compound; symmetry; theory; computed VBM–CBM gap [eV]
tetragonal RbLi2F3; I4/mmm; hybrid DFT (HSE06); 9.29